Calculated properties

| compound | case | method | remark | domain wall energy [mJ/m²] |
|---|---|---|---|---|
| 180° domain boundary on (21-30) in wurtzite Al<sub>0.500</sub>Sc<sub>0.500</sub>N | an IDB* with a kink every 2½ cells, whose step moves those kinks, one random arrangement of 216 sites | r2SCAN+rVV10 | not checked against measurements | 165 |